Simulation summary

Task: estimate the PBEsol result for a freestanding sheet of Mn2AsPTe6.
Answer: average nearest-neighbor distance 2.525 Å, thickness between the outermost atoms 3.206 Å, a-axis length 6.730 Å and average distance from the Te site to its first coordination shell 2.632 Å

Q: What does PBE+D3(BJ) give for Ge4S5Se3 (space group P3m1) (applied [1-100]–[0001] shear of +2.4%)?
A: The average nearest-neighbor distance is 2.466 Å, the shortest bond length from Se to its first coordination sphere is 2.526 Å and the d_max from Se to its first coordination shell is 2.544 Å.